When tetragonal Fe<sub>5</sub>RhPt<sub>2</sub> in No. 139 is calculated with MACE-MPA-0 (machine-learned potential), the Hill-averaged shear modulus G<sub>H</sub> is 70.79 GPa, the E<sub>VRH</sub> is 190.4 GPa, the stiffness matrix element C11 is 310.6 GPa, the stiffness matrix element C12 is 95.92 GPa, the stiffness matrix element C13 is 195.6 GPa and the stiffness matrix element C33 is 256.6 GPa.